Simulation summary

r²SCAN gives SiO₂ (space group P3₁21) (alpha-quartz form, [21̄1̄0] tensile test, cell otherwise relaxed) a transverse strain ε⊥ orthogonal to [011̄0] and the load under an applied tensile strain of 1% of -0.1 %, a transverse strain ε⊥ orthogonal to [011̄0] and the load under an applied tensile strain of 2.5% of -0.3 %, a transverse strain ε⊥ orthogonal to [011̄0] and the load under an applied tensile strain of 5% of -0.9 %, a transverse strain ε⊥ orthogonal to [011̄0] and the load under an applied tensile strain of 7.5% of -1.7 %, a transverse strain ε⊥ orthogonal to [011̄0] and the load under an applied tensile strain of 10% of -2.8 % and a transverse strain ε⊥ orthogonal to [011̄0] and the load under an applied tensile strain of 12.5% of -3.9 %.
r2SCAN+rVV10 predicts that C (space group P6₃/mmc) (graphitic lattice, stretched along [0001], otherwise stress-free) has a transverse strain ε⊥ orthogonal to [21̄1̄0] and the load under an applied tensile strain of 15% of 0.0 %, a transverse strain ε⊥ orthogonal to [21̄1̄0] and the load under an applied tensile strain of 17.5% of 0.0 %, a transverse strain ε⊥ orthogonal to [21̄1̄0] and the load under an applied tensile strain of 20% of 0.0 % and a transverse strain ε⊥ orthogonal to [21̄1̄0] and the load under an applied tensile strain of 22.5% of 0.0 %.
r²SCAN predicts that ordered Ga-for-Si substitution (1 per 16 Si sites) in Si (space group Fd3̄m) (charge-neutral Si₁₅Ga cell with F4̄3m symmetry, under [111] uniaxial tensile stress, remaining stresses zero) has a transverse strain ε⊥ orthogonal to [11̄0] and the load under an applied tensile strain of 1% of -0.3 %, a transverse strain ε⊥ orthogonal to [11̄0] and the load under an applied tensile strain of 2.5% of -0.6 %, a transverse strain ε⊥ orthogonal to [11̄0] and the load under an applied tensile strain of 5% of -1.1 %, a transverse strain ε⊥ orthogonal to [11̄0] and the load under an applied tensile strain of 7.5% of -1.5 %, a transverse strain ε⊥ orthogonal to [11̄0] and the load under an applied tensile strain of 10% of -1.7 % and a transverse strain ε⊥ orthogonal to [11̄0] and the load under an applied tensile strain of 12.5% of -1.9 %.
r²SCAN gives Ir (space group Fm-3m) (in tension along [111], other stresses relaxed) (remark: past the first instability in r2SCAN) a lateral strain ε_lat parallel to [11̄0] at 10% axial extension of -1.5 %, a lateral strain ε_lat parallel to [11̄0] at 12.5% axial extension of -1.8 %, a lateral strain ε_lat parallel to [11̄0] at 15% axial extension of -2.2 %, a lateral strain ε_lat parallel to [11̄0] at 17.5% axial extension of -2.5 %, a lateral strain ε_lat parallel to [11̄0] at 20% axial extension of -2.8 % and a lateral strain ε_lat parallel to [11̄0] at 22.5% axial extension of -3.1 %.
r²SCAN gives an ordered alloy with Ca on 1 of 8 Al sites in AlN (space group P63mc) (wurtzite structure, neutral Al7CaN8 cell of symmetry Cm, in tension along [0001], other stresses relaxed) (remark: the cell distorts with no load, and only one orientation of that was followed) a transverse strain ε⊥ orthogonal to [1̄21̄0] and the load under an applied tensile strain of 1% of -0.2 %, a transverse strain ε⊥ orthogonal to [1̄21̄0] and the load under an applied tensile strain of 2.5% of -0.5 %, a transverse strain ε⊥ orthogonal to [1̄21̄0] and the load under an applied tensile strain of 5% of -0.9 %, a transverse strain ε⊥ orthogonal to [1̄21̄0] and the load under an applied tensile strain of 7.5% of -1.3 %, a transverse strain ε⊥ orthogonal to [1̄21̄0] and the load under an applied tensile strain of 10% of -1.6 % and a transverse strain ε⊥ orthogonal to [1̄21̄0] and the load under an applied tensile strain of 11.7% of -1.8 %.
r²SCAN predicts that ordered C-for-As substitution (1 per 8 As sites) in GaAs (space group F4̄3m) (charge-neutral Ga₈As₇C cell with F4̄3m symmetry, under [111] uniaxial tensile stress, remaining stresses zero) has a lateral strain ε_lat parallel to [11̄0] at 13.1% axial extension of -1.9 %, a lateral strain ε_lat parallel to [11̄0] at 13.8% axial extension of -1.9 %, a lateral strain ε_lat parallel to [11̄0] at 14.4% axial extension of -1.9 % and a lateral strain ε_lat parallel to [11̄0] at 15% axial extension of -1.9 %.
r²SCAN predicts that MoSi2 (space group I4/mmm) (C11b structure, in tension along [111], other stresses relaxed) (remark: past the first instability in r2SCAN) has a lateral strain ε_lat parallel to [11̄0] at 12.5% axial extension of -1.9 %, a lateral strain ε_lat parallel to [11̄0] at 15% axial extension of -2.1 %, a lateral strain ε_lat parallel to [11̄0] at 16.3% axial extension of -2.3 %, a lateral strain ε_lat parallel to [11̄0] at 16.9% axial extension of -2.3 %, a lateral strain ε_lat parallel to [11̄0] at 17.5% axial extension of -2.3 % and a lateral strain ε_lat parallel to [11̄0] at 18.1% axial extension of -2.3 %.
r²SCAN predicts that InAs (space group F4̄3m) (under uniaxial tension along [100], all other stress components relaxed) has a lateral strain ε_lat parallel to [010] at 30% axial extension of -7.1 %, a lateral strain ε_lat parallel to [010] at 32.5% axial extension of -7.8 %, a lateral strain ε_lat parallel to [010] at 35% axial extension of -8.6 % and a lateral strain ε_lat parallel to [010] at 37.5% axial extension of -10.1 %.
r²SCAN predicts that Mo (space group Im3̄m) (under uniaxial tension along [110], all other stress components relaxed) (remark: past the first instability in r2SCAN) has a transverse strain ε⊥ orthogonal to [001] and the load under an applied tensile strain of 37.5% of -7.1 %.
r²SCAN gives ordered Pb-for-Ge substitution (1 per 16 Ge sites) in Ge (space group Fd3̄m) (charge-neutral Ge₁₅Pb cell with F4̄3m symmetry, under [111] uniaxial tensile stress, remaining stresses zero) a transverse strain ε⊥ orthogonal to [11̄0] and the load under an applied tensile strain of 15% of -1.6 %, a transverse strain ε⊥ orthogonal to [11̄0] and the load under an applied tensile strain of 16.5% of -1.7 %, a transverse strain ε⊥ orthogonal to [11̄0] and the load under an applied tensile strain of 17.5% of -1.9 %, a transverse strain ε⊥ orthogonal to [11̄0] and the load under an applied tensile strain of 18.8% of -2.0 % and a transverse strain ε⊥ orthogonal to [11̄0] and the load under an applied tensile strain of 20% of -2.3 %.
r²SCAN gives NiAl (space group Pm-3m) (in compression along [110], other stresses relaxed) a [001] lateral strain at a longitudinal compressive strain of 12% of 14.8 % and a [001] lateral strain at a longitudinal compressive strain of 14% of 17.9 %.
r²SCAN predicts that GaN (space group P6₃mc) (WZ, [0001] tension, other σij = 0) has a transverse strain ε⊥ orthogonal to [21̄1̄0] and the load under an applied tensile strain of 1% of -0.2 %, a transverse strain ε⊥ orthogonal to [21̄1̄0] and the load under an applied tensile strain of 2.5% of -0.4 %, a transverse strain ε⊥ orthogonal to [21̄1̄0] and the load under an applied tensile strain of 5% of -0.8 %, a transverse strain ε⊥ orthogonal to [21̄1̄0] and the load under an applied tensile strain of 7.5% of -1.1 %, a transverse strain ε⊥ orthogonal to [21̄1̄0] and the load under an applied tensile strain of 10% of -1.2 % and a transverse strain ε⊥ orthogonal to [21̄1̄0] and the load under an applied tensile strain of 12.5% of -1.3 %.
r²SCAN predicts that Ru (space group Fm3̄m) (under uniaxial tension along [100], all other stress components relaxed) (remark: past the first instability in r2SCAN) has a lateral strain ε_lat parallel to [010] at 7.5% axial extension of -2.1 %, a lateral strain ε_lat parallel to [010] at 10% axial extension of -2.6 %, a lateral strain ε_lat parallel to [010] at 12.5% axial extension of -3.1 %, a lateral strain ε_lat parallel to [010] at 15% axial extension of -3.5 %, a lateral strain ε_lat parallel to [010] at 17.5% axial extension of -4.0 % and a lateral strain ε_lat parallel to [010] at 20% axial extension of -4.4 %.
r²SCAN gives CdTe (space group F-43m) (in tension along [111], other stresses relaxed) a transverse strain ε⊥ orthogonal to [11̄0] and the load under an applied tensile strain of 15% of -2.8 %, a transverse strain ε⊥ orthogonal to [11̄0] and the load under an applied tensile strain of 15.7% of -2.8 %, a transverse strain ε⊥ orthogonal to [11̄0] and the load under an applied tensile strain of 16.2% of -2.8 %, a transverse strain ε⊥ orthogonal to [11̄0] and the load under an applied tensile strain of 16.9% of -2.7 % and a transverse strain ε⊥ orthogonal to [11̄0] and the load under an applied tensile strain of 17.5% of -2.6 %.
r²SCAN gives BN (space group F-43m) (in tension along [100], other stresses relaxed) (remark: past the first instability in r2SCAN) a lateral strain ε_lat parallel to [010] at 27.5% axial extension of -0.7 %, a lateral strain ε_lat parallel to [010] at 30% axial extension of -0.5 %, a lateral strain ε_lat parallel to [010] at 32.5% axial extension of -0.2 %, a lateral strain ε_lat parallel to [010] at 35% axial extension of 0.1 %, a lateral strain ε_lat parallel to [010] at 37.5% axial extension of 0.5 % and a lateral strain ε_lat parallel to [010] at 40% axial extension of 0.9 %.
GGA-PBEsol predicts that Ni (space group Fm-3m) (in tension along [110], other stresses relaxed) has a lateral strain ε_lat parallel to [001] at 1% axial extension of -0.5 %, a lateral strain ε_lat parallel to [001] at 2.5% axial extension of -1.5 %, a lateral strain ε_lat parallel to [001] at 5% axial extension of -3.1 %, a lateral strain ε_lat parallel to [001] at 6.2% axial extension of -4.0 %, a lateral strain ε_lat parallel to [001] at 7.5% axial extension of -4.9 % and a lateral strain ε_lat parallel to [001] at 8.5% axial extension of -5.7 %.
r²SCAN gives WSi₂ (space group I4/mmm) (C11b phase, tensile loading in the [001] direction with the other stresses relaxed, hydrostatic pressure fixed at 8 GPa, stress and strain measured from the hydrostatically loaded state) (remark: past the first instability in r2SCAN) a transverse strain ε⊥ orthogonal to [100] and the load under an applied tensile strain of 10% of -1.8 %, a transverse strain ε⊥ orthogonal to [100] and the load under an applied tensile strain of 12.5% of -2.2 %, a transverse strain ε⊥ orthogonal to [100] and the load under an applied tensile strain of 15% of -2.6 %, a transverse strain ε⊥ orthogonal to [100] and the load under an applied tensile strain of 17.5% of -3.0 %, a transverse strain ε⊥ orthogonal to [100] and the load under an applied tensile strain of 20% of -3.4 % and a transverse strain ε⊥ orthogonal to [100] and the load under an applied tensile strain of 22.5% of -3.8 %.
r²SCAN gives NiSi (space group Pnma) (MnP-type structure, axes b < a < c, in compression along [001], other stresses relaxed) an ε_trans (⊥ load, ⊥ [100]) at ε_axial = −0.8% of 0.6 %, an ε_trans (⊥ load, ⊥ [100]) at ε_axial = −2% of 1.4 %, an ε_trans (⊥ load, ⊥ [100]) at ε_axial = −4% of 2.8 %, an ε_trans (⊥ load, ⊥ [100]) at ε_axial = −6% of 4.1 %, an ε_trans (⊥ load, ⊥ [100]) at ε_axial = −8% of 5.7 % and an ε_trans (⊥ load, ⊥ [100]) at ε_axial = −9% of 6.6 %.
r²SCAN gives Al (space group Fm3̄m) (constant hydrostatic P = 4 GPa, tension ∥ [100], other σij relaxed, σ and ε referenced to the state under P alone) a lateral strain ε_lat parallel to [010] at 15% axial extension of -3.1 % and a lateral strain ε_lat parallel to [010] at 17.5% axial extension of -3.5 %.
r²SCAN predicts that CoSi₂ (space group Fm3̄m) (fluorite lattice, [111] tensile loading under constant 4 GPa hydrostatic confinement, all other strains free to relax, stress and strain as increments from the hydrostatic preload) (remark: the structure may change to another form before the highest stress; past the first instability in r2SCAN) has a lateral strain ε_lat parallel to [11̄0] at 25% axial extension of -5.7 %, a lateral strain ε_lat parallel to [11̄0] at 27.5% axial extension of -6.1 %, a lateral strain ε_lat parallel to [11̄0] at 30% axial extension of -6.5 %, a lateral strain ε_lat parallel to [11̄0] at 32.5% axial extension of -7.0 %, a lateral strain ε_lat parallel to [11̄0] at 35% axial extension of -7.6 % and a lateral strain ε_lat parallel to [11̄0] at 37.5% axial extension of -8.5 %.
r²SCAN predicts that TiN (space group Fm3̄m) (under uniaxial tension along [111], all other stress components relaxed) has a lateral strain ε_lat parallel to [11̄0] at 15% axial extension of -2.7 %.
r²SCAN gives RuAl (space group Pm3̄m) (under uniaxial compression along [111], all other stress components relaxed) (remark: past the first instability in r2SCAN) an ε_trans (⊥ load, ⊥ [11̄0]) at ε_axial = −12% of 3.0 %, an ε_trans (⊥ load, ⊥ [11̄0]) at ε_axial = −14% of 3.6 %, an ε_trans (⊥ load, ⊥ [11̄0]) at ε_axial = −16% of 4.3 %, an ε_trans (⊥ load, ⊥ [11̄0]) at ε_axial = −18% of 5.0 %, an ε_trans (⊥ load, ⊥ [11̄0]) at ε_axial = −20% of 5.9 % and an ε_trans (⊥ load, ⊥ [11̄0]) at ε_axial = −22% of 6.7 %.
r²SCAN predicts that Rh (space group Fm3̄m) (under uniaxial tension along [111], all other stress components relaxed) (remark: run without spin, though a magnetic state lies lower at the highest stress; past the first instability in r2SCAN) has a transverse strain ε⊥ orthogonal to [11̄0] and the load under an applied tensile strain of 25% of -3.2 %.
r²SCAN predicts that In (space group I4/mmm) (body-centred tetragonal structure, in tension along [110], other stresses relaxed) (remark: in r2SCAN the structure is unstable, or nearly so, even before it's strained; past the peak, where the crystal may have given way) has a lateral strain ε_lat parallel to [001] at 2.8% axial extension of -2.8 %.
r²SCAN gives Cu (space group Fm-3m) (under a constant hydrostatic pressure of 4 GPa, in tension along [100], other stresses relaxed, stress and strain counted from the hydrostatic state) (remark: past the first instability in r2SCAN) a lateral strain ε_lat parallel to [010] at 10% axial extension of -3.3 %, a lateral strain ε_lat parallel to [010] at 12.5% axial extension of -3.9 %, a lateral strain ε_lat parallel to [010] at 15% axial extension of -4.3 %, a lateral strain ε_lat parallel to [010] at 17.5% axial extension of -4.8 %, a lateral strain ε_lat parallel to [010] at 20% axial extension of -5.1 % and a lateral strain ε_lat parallel to [010] at 22.5% axial extension of -5.4 %.
r²SCAN gives Si₃N₄ (space group P6₃/m) (β-Si₃N₄ type, [101̄0] tension, other stress components relaxed) a lateral strain ε_lat parallel to [0001] at 22.5% axial extension of -0.9 %.
r²SCAN gives Ta (space group Im-3m) (in compression along [111], other stresses relaxed) (remark: past the first instability in r2SCAN) an ε_trans (⊥ load, ⊥ [11̄0]) at ε_axial = −22% of 8.2 %, an ε_trans (⊥ load, ⊥ [11̄0]) at ε_axial = −24% of 8.9 %, an ε_trans (⊥ load, ⊥ [11̄0]) at ε_axial = −26% of 9.5 %, an ε_trans (⊥ load, ⊥ [11̄0]) at ε_axial = −28% of 10.2 % and an ε_trans (⊥ load, ⊥ [11̄0]) at ε_axial = −30% of 10.9 %.
r²SCAN predicts that InP (space group F4̄3m) (under uniaxial compression along [110], all other stress components relaxed) has a [001] lateral strain at a longitudinal compressive strain of 12% of 5.7 %.
r²SCAN gives HfO2 (space group P21/c) (baddeleyite structure, axes a < b < c, β = 100°, in compression along [010], other stresses relaxed) an ε_trans (⊥ load, ⊥ [100]) at ε_axial = −0.8% of 0.4 %, an ε_trans (⊥ load, ⊥ [100]) at ε_axial = −2% of 1.0 %, an ε_trans (⊥ load, ⊥ [100]) at ε_axial = −4% of 1.7 %, an ε_trans (⊥ load, ⊥ [100]) at ε_axial = −6% of 2.3 %, an ε_trans (⊥ load, ⊥ [100]) at ε_axial = −8% of 2.9 % and an ε_trans (⊥ load, ⊥ [100]) at ε_axial = −9% of 3.4 %.
r²SCAN gives PtAl2 (space group Fm-3m) (fluorite-type structure, in tension along [110], other stresses relaxed) (remark: past the first instability in r2SCAN) a transverse strain ε⊥ orthogonal to [001] and the load under an applied tensile strain of 20% of -3.8 %, a transverse strain ε⊥ orthogonal to [001] and the load under an applied tensile strain of 21.2% of -5.9 % and a transverse strain ε⊥ orthogonal to [001] and the load under an applied tensile strain of 21.9% of -6.6 %.
r²SCAN gives LiTaO₃ (space group R3c) (LiNbO₃ structure, under uniaxial compressive stress along [101̄0]) an ε_trans (⊥ load, ⊥ [1̄21̄0]) at ε_axial = −12% of 3.9 %, an ε_trans (⊥ load, ⊥ [1̄21̄0]) at ε_axial = −14% of 4.6 % and an ε_trans (⊥ load, ⊥ [1̄21̄0]) at ε_axial = −16% of 5.4 %.
r²SCAN gives SiC (space group F4̄3m) (under uniaxial tension along [110], all other stress components relaxed) a transverse strain ε⊥ orthogonal to [001] and the load under an applied tensile strain of 30% of 1.0 %, a transverse strain ε⊥ orthogonal to [001] and the load under an applied tensile strain of 32.5% of 0.9 %, a transverse strain ε⊥ orthogonal to [001] and the load under an applied tensile strain of 35% of 0.8 % and a transverse strain ε⊥ orthogonal to [001] and the load under an applied tensile strain of 37.5% of 0.8 %.